Relaxed structures from a DFT study of In on Si's site next to interstitial Cr in Si (Fd-3m)

They can include metastable forms and reference structures, such as a clean host or a free molecule. Learned potentials proposed many of the starting structures, and made any amorphous part.

A periodic cell (CrInSi255, charge +1, net moment 4 μB), relaxed in HSE06:
257
Lattice="-10.8781 10.8781 10.8781 10.8781 -10.8781 10.8781 10.8781 10.8781 -10.8781" pbc="T T T"
Si 6.8 9.518 -6.799
Si 12.224 9.515 -6.8
Si 9.512 12.225 -6.786
Si 8.157 8.156 -5.439
Si 13.58 8.153 -5.444
Si 5.445 10.879 -5.44
Si 10.871 10.871 -5.432
Si 6.8 6.795 -4.079
Si 12.229 6.793 -4.079
Si 4.092 9.517 -4.077
Si 9.513 9.515 -4.077
Si 6.8 12.238 -4.079
Si 4.104 14.978 -4.079
Si 16.319 2.722 -2.723
Si 2.777 5.384 -2.711
Si 8.16 5.436 -2.72
Si 13.593 5.437 -2.723
Si 5.446 8.155 -2.716
Si 10.875 8.162 -2.722
Si 2.726 10.87 -2.723
Si 8.157 10.878 -2.718
Si 5.441 13.596 -2.72
Si 1.366 4.068 -1.355
Si 6.801 4.074 -1.36
Si 12.236 4.079 -1.364
Si 4.093 6.792 -1.353
Si 9.515 6.807 -1.368
Si 14.945 6.793 -1.354
Si 6.8 9.518 -1.356
Si 12.228 9.518 -1.354
Si 4.081 12.235 -1.361
Si 9.515 12.238 -1.357
Si 1.363 14.957 -1.361
Si 4.076 17.677 -1.365
Si 1.438 9.509 -1.289
Si 10.877 0.003 0.001
Si 2.72 2.709 0.002
Si 8.161 2.717 -0.002
Si 13.607 2.725 -0.011
Si 5.448 5.434 0.005
Si 10.882 5.458 -0.019
Si 8.16 8.159 0.003
Si 5.443 10.879 0.003
Si 10.873 10.881 0.005
Si 2.718 13.593 -0.003
Si 5.432 16.307 -0.01
Si 2.692 19.031 -0.026
Si 0.009 5.382 0.057
Si 2.777 8.15 0.055
Si 12.259 1.353 1.344
Si 9.513 4.11 1.329
Si 1.348 1.358 1.357
Si 6.783 1.369 1.359
Si 17.68 1.361 1.355
Si -1.363 4.045 1.394
Si 4.072 4.083 1.356
Si 14.961 4.08 1.359
Si 1.365 6.794 1.371
Si 6.801 6.799 1.365
Si 12.236 6.803 1.36
Si -1.36 9.517 1.362
Si 4.115 9.521 1.394
Si 9.516 9.519 1.364
Si 1.354 12.233 1.35
Si 6.8 12.24 1.361
Si -1.359 14.958 1.36
Si 4.077 14.953 1.359
Si 1.353 17.675 1.356
Si 10.926 2.791 2.648
Si 10.89 -2.713 2.727
Si 16.319 -2.719 2.721
Si 2.698 -0.005 2.713
Si 8.156 0.005 2.704
Si 13.638 0.001 2.695
Si 19.035 -0.001 2.718
Si -0.004 2.698 2.742
Si 5.423 2.722 2.718
Si 16.327 2.724 2.716
Si -2.719 5.442 2.718
Si 2.72 5.437 2.73
Si 8.161 5.442 2.722
Si 13.607 5.45 2.714
Si 0.002 8.158 2.721
Si 5.461 8.159 2.742
Si 10.877 8.16 2.721
Si -2.72 10.878 2.719
Si 2.719 10.878 2.717
Si 8.159 10.88 2.723
Si -0.002 13.592 2.714
Si 5.438 13.597 2.72
Si 2.708 16.308 2.713
Si -0.008 19.033 2.716
Si 6.66 -1.406 3.979
Si 12.282 -1.347 4.046
Si 9.584 1.446 3.995
Si 9.514 -4.066 4.076
Si 14.959 -4.078 4.082
Si 4.045 1.374 4.065
Si 14.973 1.364 4.075
Si -4.076 4.085 4.078
Si 1.348 4.083 4.081
Si 6.783 4.082 4.07
Si 12.258 4.095 4.086
Si -1.363 6.803 4.078
Si 4.08 6.803 4.082
Si 9.518 6.801 4.082
Si 1.361 9.521 4.078
Si 6.809 9.522 4.093
Si 12.235 9.518 4.082
Si -1.36 12.237 4.077
Si 4.076 12.239 4.078
Si -4.078 14.956 4.077
Si 1.353 14.951 4.078
Si -1.363 17.674 4.079
Si 4.06 17.663 4.085
Si 8.026 -2.75 5.348
Si 10.986 0.099 5.342
Si 13.604 -2.716 5.447
Si 5.365 0.002 5.437
Si -2.721 2.722 5.441
Si 2.697 2.726 5.444
Si 8.156 2.738 5.434
Si 13.638 2.745 5.438
Si -0.008 5.445 5.441
Si 5.437 5.447 5.443
Si 10.877 5.439 5.436
Si -5.424 5.454 5.437
Si -2.717 8.166 5.437
Si 2.718 8.162 5.44
Si 8.163 8.16 5.445
Si 0 10.878 5.437
Si 5.436 10.88 5.44
Si -2.719 13.595 5.437
Si 2.712 13.592 5.438
Si -5.435 16.314 5.438
Si -0.005 16.312 5.437
Si 5.426 16.302 5.44
Si 10.872 -5.43 5.453
Cr 8.154 -0.053 5.495
Si 9.518 -6.802 6.801
Si 12.316 -4.15 6.808
Si 6.77 -4.086 6.803
Si 4.049 -1.373 6.813
Si 1.346 1.361 6.803
Si 12.284 1.395 6.787
Si 6.659 1.463 6.844
Si -1.364 4.083 6.8
Si 4.031 4.124 6.788
Si 9.526 4.078 6.809
Si -4.071 6.809 6.799
Si 1.344 6.815 6.796
Si 6.799 6.803 6.8
Si 12.237 6.797 6.799
Si -1.358 9.521 6.796
Si 4.077 9.52 6.8
Si 9.52 9.521 6.796
Si -4.069 12.224 6.795
Si 1.356 12.235 6.799
Si 6.797 12.239 6.796
Si -6.763 14.923 6.796
Si 4.067 14.948 6.798
Si -1.362 14.954 6.798
In 9.763 -1.511 6.944
Si 10.881 -8.161 8.159
Si 8.165 -5.435 8.156
Si 5.419 -2.725 8.163
Si 2.702 0.005 8.164
Si 8.026 0.095 8.185
Si -0.008 2.724 8.163
Si 10.891 2.714 8.152
Si 5.347 2.814 8.206
Si -2.721 5.443 8.16
Si 8.156 5.442 8.158
Si 13.599 5.437 8.154
Si 2.691 5.466 8.165
Si -5.441 8.159 8.156
Si -0.007 8.167 8.16
Si 5.437 8.162 8.159
Si 10.872 8.157 8.15
Si -2.715 10.873 8.157
Si 2.718 10.88 8.16
Si 8.161 10.88 8.151
Si -5.417 13.575 8.159
Si -0.001 13.596 8.157
Si 11.101 -2.952 8.392
Si 6.798 -6.794 9.514
Si 6.772 -1.364 9.522
Si 4.06 1.354 9.533
Si 9.515 1.363 9.503
Si -4.078 4.076 9.515
Si 1.353 4.083 9.521
Si 6.803 4.097 9.534
Si -1.359 6.801 9.519
Si 4.076 6.804 9.519
Si 9.519 6.799 9.517
Si -4.079 9.517 9.515
Si 1.359 9.519 9.52
Si 6.807 9.519 9.509
Si 12.223 9.521 9.503
Si -6.797 12.235 9.515
Si -1.36 12.236 9.517
Si 4.085 12.238 9.512
Si 9.524 -4.158 9.596
Si 8.159 -8.157 10.875
Si 5.44 -5.437 10.876
Si 2.715 -2.716 10.88
Si 8.165 -2.717 10.873
Si 5.428 -0.001 10.891
Si 10.872 -0.014 10.868
Si -2.721 2.72 10.88
Si 2.708 2.726 10.888
Si 8.16 2.718 10.88
Si -0.002 5.443 10.883
Si 5.432 5.449 10.888
Si 10.876 5.435 10.874
Si -2.722 8.16 10.876
Si 2.721 8.163 10.88
Si 8.157 8.157 10.875
Si -5.441 10.874 10.871
Si 5.453 10.88 10.864
Si 10.87 10.877 10.873
Si 6.799 -4.075 12.233
Si 4.068 -1.359 12.246
Si 1.353 1.361 12.244
Si 6.798 1.358 12.237
Si -1.359 4.078 12.237
Si 4.077 4.081 12.243
Si -4.075 6.782 12.221
Si 1.362 6.8 12.24
Si 6.8 6.802 12.242
Si -6.846 9.529 12.195
Si -1.352 9.509 12.242
Si 4.104 9.518 12.218
Si 9.515 9.517 12.235
Si -5.529 8.111 13.505
Si 5.441 -2.716 13.595
Si 2.713 0.001 13.602
Si -0.002 2.724 13.603
Si 5.438 2.719 13.598
Si -2.718 5.435 13.598
Si 2.718 5.442 13.603
Si 8.158 5.437 13.596
Si 4.085 -4.073 14.958
Si 6.797 -1.357 14.956
Si -1.36 1.362 14.959
Si 4.076 1.361 14.956
Si -4.08 4.079 14.959
Si 1.354 4.089 14.962
Si 2.718 -2.72 16.316
Si 0 0.002 16.317
Si 5.436 0 16.315
Si -2.72 2.72 16.317
Si 2.719 2.722 16.317
Si 4.078 -1.36 17.675
Si 1.361 1.361 17.675
Si 2.718 -0.001 19.034
Si -1.363 1.361 20.393

A periodic cell (CrInSi255, net moment 5 μB), relaxed in HSE06:
257
Lattice="-10.8781 10.8781 10.8781 10.8781 -10.8781 10.8781 10.8781 10.8781 -10.8781" pbc="T T T"
Si 9.517 9.518 -9.518
Si 10.875 8.158 -8.159
Si 8.157 10.877 -8.158
Si 9.518 6.804 -6.792
Si 6.797 9.519 -6.798
Si 12.234 9.516 -6.798
Si 9.515 12.225 -6.786
Si 5.438 5.439 -5.438
Si 10.877 5.438 -5.439
Si 8.157 8.161 -5.436
Si 13.594 8.157 -5.441
Si 5.438 10.878 -5.439
Si 10.877 10.872 -5.433
Si 9.518 4.079 -4.08
Si 6.797 6.799 -4.08
Si 12.237 6.797 -4.08
Si 4.081 9.517 -4.078
Si 9.516 9.517 -4.078
Si 6.797 12.237 -4.08
Si 4.096 14.973 -4.08
Si 10.878 2.72 -2.721
Si 16.32 2.721 -2.722
Si 2.769 5.389 -2.715
Si 8.159 5.44 -2.722
Si 13.599 5.439 -2.722
Si 5.44 8.157 -2.718
Si 10.879 8.163 -2.724
Si 8.157 10.875 -2.722
Si 5.437 13.594 -2.722
Si 1.364 4.07 -1.354
Si 6.802 4.078 -1.363
Si 12.239 4.082 -1.365
Si 4.088 6.793 -1.354
Si 9.516 6.811 -1.371
Si 6.797 9.519 -1.36
Si 4.074 12.233 -1.364
Si 9.518 12.231 -1.365
Si 6.799 14.949 -1.366
Si 4.076 17.675 -1.365
Si 1.424 9.508 -1.295
Si 10.879 0.002 -0.003
Si 2.722 2.712 0.003
Si 8.161 2.721 -0.006
Si 13.609 2.724 -0.011
Si 5.446 5.436 0.003
Si 10.882 5.46 -0.021
Si 8.159 8.162 -0.001
Si 5.438 10.877 0
Si 2.715 13.593 -0.003
Si 8.158 13.587 -0.01
Si 5.434 16.305 -0.012
Si 2.698 19.032 -0.021
Si 0.003 5.389 0.05
Si 2.769 8.155 0.05
Si 12.258 1.356 1.342
Si 9.514 4.114 1.325
Si 1.356 1.356 1.361
Si 6.791 1.367 1.352
Si 17.678 1.36 1.357
Si -1.361 4.046 1.393
Si 4.077 4.08 1.359
Si 14.963 4.082 1.357
Si 1.365 6.793 1.369
Si 6.802 6.802 1.361
Si 12.239 6.804 1.357
Si -1.359 9.517 1.362
Si 4.112 9.519 1.393
Si 9.518 9.519 1.36
Si 1.355 12.233 1.355
Si 6.798 12.236 1.357
Si -1.361 14.972 1.377
Si 4.076 14.951 1.357
Si 1.354 17.675 1.357
Si 10.927 2.795 2.644
Si 10.877 -2.719 2.726
Si 16.315 -2.717 2.724
Si 2.712 -0.003 2.718
Si 8.156 0.002 2.691
Si 13.623 -0.004 2.7
Si 0 2.698 2.741
Si 5.436 2.722 2.717
Si 16.321 2.721 2.718
Si -2.719 5.439 2.72
Si 2.722 5.436 2.727
Si 8.161 5.446 2.718
Si 13.609 5.451 2.715
Si 0.001 8.157 2.721
Si 5.46 8.158 2.741
Si 10.879 8.161 2.719
Si -2.721 10.878 2.72
Si 2.719 10.877 2.72
Si 8.159 10.879 2.72
Si -0.003 13.594 2.718
Si 5.437 13.593 2.718
Si -2.72 16.327 2.731
Si 2.707 16.305 2.715
Si 6.699 -1.429 3.98
Si 9.587 1.459 3.98
Si 14.952 -4.075 4.084
Si 12.256 -1.344 4.054
Si 4.071 1.367 4.073
Si 14.962 1.362 4.077
Si -4.078 4.082 4.079
Si 1.356 4.078 4.083
Si 6.791 4.087 4.072
Si 12.258 4.097 4.083
Si -1.361 6.799 4.079
Si 4.08 6.802 4.083
Si 9.52 6.802 4.08
Si -4.079 9.52 4.079
Si 1.359 9.519 4.079
Si 6.811 9.521 4.092
Si 12.232 9.518 4.086
Si -1.362 12.237 4.079
Si 4.076 12.236 4.079
Si 1.353 14.949 4.08
Si -4.08 14.96 4.081
Si 6.795 14.952 4.077
Si 4.061 17.656 4.083
Si 10.872 -5.433 5.445
Si 8.07 -2.788 5.351
Si 13.591 -2.714 5.445
Si 5.41 0.002 5.437
Cr 8.142 0.016 5.422
Si 10.946 0.088 5.351
Si -2.721 2.719 5.44
Si 2.712 2.721 5.442
Si 8.156 2.748 5.437
Si 13.623 2.739 5.443
Si -5.429 5.449 5.439
Si -0.003 5.44 5.44
Si 5.437 5.445 5.442
Si 10.879 5.442 5.437
Si -2.718 8.161 5.438
Si 2.718 8.161 5.44
Si 8.164 8.159 5.445
Si -5.439 10.877 5.438
Si -0.003 10.875 5.438
Si 5.439 10.879 5.44
Si -2.719 13.597 5.438
Si 2.709 13.586 5.439
Si 5.419 16.291 5.443
Si 9.519 -6.801 6.8
Si 6.773 -4.099 6.783
Si 12.302 -4.144 6.809
Si 4.074 -1.367 6.806
Si 1.356 1.359 6.801
Si 12.257 1.385 6.783
Si -1.361 4.079 6.799
Si 4.044 4.114 6.795
Si 9.525 4.084 6.806
Si -4.073 6.804 6.799
Si 1.348 6.81 6.797
Si 6.799 6.802 6.801
Si 12.239 6.799 6.799
Si -6.799 9.518 6.798
Si -1.359 9.517 6.798
Si 4.079 9.519 6.799
Si 9.519 9.52 6.8
Si -4.068 12.225 6.797
Si 1.354 12.231 6.799
Si 6.799 12.238 6.798
Si -6.767 14.925 6.798
Si 4.064 14.94 6.798
In 9.667 -1.509 6.948
Si 6.699 1.459 6.868
Si 10.879 -8.16 8.16
Si 8.163 -5.433 8.153
Si 5.445 -2.719 8.158
Si 2.716 0.002 8.161
Si 13.591 -0.005 8.153
Si 8.07 0.088 8.227
Si -0.003 2.72 8.16
Si 10.877 2.713 8.158
Si 5.363 2.795 8.208
Si -2.72 5.438 8.158
Si 8.156 5.442 8.161
Si 13.597 5.437 8.156
Si 2.698 5.46 8.164
Si -5.44 8.158 8.157
Si -0.005 8.163 8.16
Si 5.438 8.16 8.16
Si 10.873 8.157 8.154
Si -2.714 10.872 8.158
Si 2.72 10.878 8.158
Si 8.161 10.879 8.156
Si -5.419 13.576 8.159
Si 11.08 -2.922 8.361
Si 9.517 -9.518 9.518
Si 6.803 -6.794 9.514
Si 4.081 -4.077 9.516
Si 1.359 -1.36 9.52
Si 6.773 -1.344 9.538
Si 4.061 1.356 9.539
Si 9.502 1.385 9.538
Si 1.354 4.082 9.52
Si 6.802 4.097 9.539
Si 12.235 4.077 9.516
Si -1.361 6.797 9.518
Si 4.076 6.804 9.52
Si 9.517 6.799 9.52
Si -4.079 9.516 9.516
Si 1.361 9.519 9.518
Si 6.805 9.518 9.513
Si 12.226 9.52 9.507
Si -6.798 12.234 9.516
Si -1.358 12.237 9.516
Si 4.087 12.237 9.512
Si 9.528 -4.144 9.584
Si 8.159 -8.159 10.879
Si 5.443 -5.436 10.875
Si 2.721 -2.717 10.878
Si 8.163 -2.714 10.872
Si -0.001 0 10.879
Si 5.419 -0.004 10.904
Si 10.872 -0.006 10.872
Si 2.707 2.724 10.89
Si 8.162 2.739 10.904
Si -0.003 5.439 10.881
Si 10.875 5.437 10.878
Si 5.434 5.451 10.89
Si -2.722 8.157 10.875
Si 2.718 8.161 10.881
Si 8.158 8.159 10.879
Si -5.441 10.875 10.872
Si 5.45 10.878 10.868
Si 10.875 10.877 10.877
Si 6.803 -4.075 12.233
Si 1.353 1.359 12.246
Si 6.795 1.362 12.243
Si -1.361 4.062 12.223
Si 4.076 4.082 12.244
Si -4.076 6.778 12.22
Si 1.357 6.801 12.241
Si 6.799 6.805 12.246
Si -6.834 9.522 12.203
Si -1.353 9.511 12.234
Si 4.096 9.519 12.223
Si 4.064 -1.359 12.255
Si -5.516 8.109 13.522
Si 5.442 -2.717 13.597
Si 2.709 0 13.609
Si -0.003 2.721 13.602
Si 5.437 2.721 13.602
Si -2.717 5.413 13.579
Si 2.716 5.442 13.603
Si -1.376 6.78 14.932
Si 4.087 -4.073 14.958
Si -1.362 1.36 14.959
Si 4.076 1.36 14.96
Si 1.355 4.084 14.963
Si 2.72 -2.719 16.317
Si -0.003 0.001 16.32
Si -2.721 2.72 16.317
Si 2.719 2.72 16.318
Si 1.359 1.36 17.677
Si 2.718 -0.001 19.034

A periodic cell (CrInSi255, charge +1, net moment 4 μB), relaxed in DD-r2SCAN (8.5% exact exchange):
257
Lattice="-10.8755 10.8755 10.8755 10.8755 -10.8755 10.8755 10.8755 10.8755 -10.8755" pbc="T T T"
Si 8.156 10.874 -8.157
Si 6.799 9.515 -6.797
Si 12.223 9.512 -6.797
Si 9.511 12.222 -6.784
Si 8.156 8.154 -5.437
Si 13.579 8.151 -5.441
Si 5.444 10.875 -5.438
Si 10.869 10.868 -5.43
Si 6.799 6.793 -4.078
Si 12.227 6.792 -4.077
Si 4.09 9.514 -4.076
Si 9.512 9.513 -4.075
Si 6.799 12.235 -4.077
Si 4.103 14.972 -4.078
Si 16.315 2.72 -2.722
Si 2.774 5.385 -2.71
Si 8.158 5.435 -2.719
Si 13.59 5.435 -2.721
Si 5.445 8.152 -2.715
Si 10.873 8.159 -2.721
Si 2.726 10.867 -2.722
Si 8.156 10.875 -2.716
Si 5.441 13.592 -2.719
Si 2.721 16.311 -2.723
Si 1.366 4.066 -1.354
Si 6.8 4.073 -1.359
Si 12.233 4.077 -1.363
Si 4.093 6.79 -1.352
Si 9.513 6.805 -1.367
Si 14.943 6.791 -1.353
Si 6.799 9.516 -1.355
Si 12.227 9.515 -1.354
Si 4.081 12.232 -1.36
Si 9.514 12.235 -1.357
Si 1.363 14.952 -1.36
Si 4.076 17.672 -1.364
Si 1.435 9.506 -1.291
Si 10.875 0.003 0.001
Si 2.721 2.708 0.003
Si 8.16 2.716 -0.001
Si 13.604 2.723 -0.009
Si 5.447 5.432 0.006
Si 10.88 5.455 -0.017
Si 8.158 8.157 0.003
Si 5.443 10.876 0.004
Si 10.871 10.877 0.005
Si 2.719 13.589 -0.003
Si 5.432 16.303 -0.009
Si 2.693 19.026 -0.025
Si 0.01 5.382 0.056
Si 2.775 8.148 0.053
Si 12.255 1.353 1.346
Si 9.511 4.108 1.331
Si 1.349 1.357 1.358
Si 6.782 1.368 1.359
Si 17.676 1.359 1.355
Si -1.362 4.045 1.393
Si 4.072 4.081 1.357
Si 14.958 4.078 1.36
Si 1.366 6.792 1.372
Si 6.8 6.797 1.365
Si 12.233 6.801 1.361
Si -1.359 9.513 1.362
Si 4.113 9.518 1.393
Si 9.514 9.516 1.364
Si 1.355 12.23 1.351
Si 6.8 12.236 1.362
Si 4.077 14.949 1.359
Si -1.358 14.954 1.36
Si 1.353 17.67 1.357
Si 10.888 -2.713 2.726
Si 16.316 -2.718 2.721
Si 2.699 -0.005 2.714
Si 8.154 0.005 2.703
Si 13.633 0.001 2.696
Si -0.003 2.697 2.741
Si 5.424 2.72 2.718
Si 16.323 2.722 2.716
Si 10.921 2.787 2.651
Si -2.717 5.44 2.718
Si 2.721 5.435 2.73
Si 8.16 5.44 2.722
Si 13.604 5.447 2.714
Si 0.003 8.155 2.721
Si 5.459 8.156 2.741
Si 10.875 8.158 2.721
Si -2.718 10.875 2.719
Si 2.719 10.875 2.717
Si 8.158 10.877 2.723
Si -0.001 13.589 2.715
Si 5.438 13.594 2.72
Si -2.719 16.311 2.718
Si 2.709 16.304 2.713
Si -0.007 19.028 2.716
Si 6.665 -1.406 3.98
Si 12.277 -1.347 4.047
Si 9.578 1.442 3.997
Si 9.514 -4.066 4.076
Si 14.956 -4.077 4.082
Si 4.048 1.372 4.067
Si 14.969 1.363 4.075
Si -4.074 4.083 4.078
Si 1.349 4.08 4.081
Si 6.782 4.08 4.07
Si 12.255 4.092 4.085
Si -1.361 6.8 4.078
Si 4.08 6.801 4.082
Si 9.516 6.799 4.081
Si -4.079 9.518 4.078
Si 1.361 9.518 4.078
Si 6.808 9.519 4.092
Si 12.233 9.516 4.082
Si -1.359 12.233 4.077
Si 4.076 12.236 4.078
Si 1.354 14.947 4.078
Si -4.076 14.952 4.077
Si -1.362 17.67 4.079
Si 4.061 17.659 4.084
Si 8.025 -2.751 5.347
Si 10.978 0.097 5.343
Si 13.601 -2.716 5.446
Si 5.372 0 5.437
Si -2.719 2.72 5.44
Si 2.699 2.724 5.443
Si 8.155 2.737 5.433
Si 13.634 2.743 5.437
Si -0.007 5.442 5.44
Si 5.436 5.445 5.442
Si 10.875 5.438 5.435
Si -5.423 5.451 5.437
Si -2.716 8.163 5.437
Si 2.718 8.16 5.439
Si 8.162 8.158 5.444
Si 0.001 10.875 5.437
Si 5.436 10.877 5.439
Si -2.718 13.591 5.436
Si 2.713 13.589 5.437
Si -5.433 16.31 5.438
Si -0.004 16.308 5.436
Si 5.426 16.298 5.439
Si 10.871 -5.43 5.452
Cr 8.143 -0.045 5.484
Si 9.516 -6.8 6.8
Si 6.77 -4.086 6.802
Si 12.31 -4.147 6.808
Si 4.051 -1.373 6.811
Si 1.347 1.36 6.801
Si 12.278 1.392 6.786
Si 6.665 1.46 6.843
Si -1.362 4.081 6.799
Si 4.033 4.121 6.787
Si 9.525 4.076 6.808
Si -4.07 6.806 6.798
Si 1.345 6.812 6.795
Si 6.798 6.801 6.799
Si 12.235 6.795 6.798
Si -6.798 9.515 6.796
Si -1.357 9.518 6.796
Si 4.077 9.517 6.799
Si 9.519 9.518 6.795
Si -4.067 12.222 6.794
Si 1.357 12.231 6.798
Si 6.797 12.236 6.796
Si -6.762 14.921 6.795
Si -1.361 14.95 6.797
Si 4.067 14.944 6.798
In 9.747 -1.505 6.938
Si 10.87 8.155 8.149
Si 10.879 -8.159 8.158
Si 8.164 -5.435 8.156
Si 5.418 -2.725 8.162
Si 2.703 0.004 8.162
Si 8.025 0.093 8.186
Si -0.007 2.722 8.161
Si 10.889 2.713 8.15
Si 5.35 2.81 8.202
Si -2.72 5.441 8.159
Si 8.155 5.44 8.156
Si 2.692 5.464 8.163
Si -5.438 8.156 8.155
Si -0.006 8.164 8.159
Si 5.437 8.159 8.157
Si -2.714 10.87 8.156
Si 2.718 10.877 8.158
Si 8.16 10.877 8.151
Si -5.416 13.573 8.157
Si -0.001 13.593 8.156
Si 11.088 -2.942 8.381
Si 9.514 -9.515 9.513
Si 6.797 -6.793 9.513
Si 6.771 -1.365 9.521
Si 4.061 1.354 9.53
Si 9.515 1.362 9.502
Si -4.076 4.074 9.514
Si 1.353 4.081 9.519
Si 6.802 4.095 9.532
Si -1.358 6.798 9.517
Si 4.076 6.802 9.517
Si 9.518 6.796 9.515
Si -4.077 9.514 9.513
Si 1.359 9.516 9.519
Si 6.805 9.516 9.508
Si 12.221 9.518 9.502
Si -6.795 12.232 9.513
Si -1.359 12.232 9.515
Si 4.084 12.234 9.511
Si 9.524 -4.155 9.592
Si 8.158 -8.156 10.874
Si 5.439 -5.437 10.875
Si 2.715 -2.716 10.878
Si 8.164 -2.718 10.872
Si 5.427 -0.002 10.889
Si 10.871 -0.014 10.867
Si -2.719 2.719 10.878
Si 2.709 2.725 10.885
Si 8.159 2.718 10.878
Si -0.001 5.441 10.88
Si 5.432 5.447 10.886
Si 10.874 5.434 10.872
Si -2.72 8.157 10.874
Si 2.721 8.161 10.878
Si 8.156 8.155 10.873
Si -5.439 10.871 10.869
Si 5.452 10.876 10.863
Si 10.869 10.873 10.872
Si 6.798 -4.075 12.231
Si 4.068 -1.36 12.243
Si 1.354 1.36 12.242
Si 6.798 1.357 12.235
Si -1.358 4.077 12.234
Si 4.077 4.079 12.24
Si -4.073 6.781 12.219
Si 1.363 6.798 12.237
Si 6.799 6.8 12.239
Si -6.842 9.526 12.193
Si -1.351 9.506 12.239
Si 4.102 9.516 12.217
Si 9.513 9.514 12.233
Si -5.524 8.111 13.504
Si 5.44 -2.716 13.593
Si 2.713 0.001 13.6
Si -0.001 2.723 13.6
Si 5.438 2.718 13.595
Si -2.717 5.434 13.595
Si 2.718 5.44 13.6
Si 4.084 -4.073 14.955
Si -1.359 1.361 14.956
Si 4.076 1.36 14.953
Si -4.078 4.078 14.956
Si 1.355 4.086 14.959
Si 2.718 -2.72 16.312
Si 0.001 0.001 16.313
Si 5.436 -0.001 16.312
Si -2.718 2.719 16.314
Si 2.719 2.72 16.314
Si 1.361 1.36 17.671
Si 2.718 -0.001 19.029
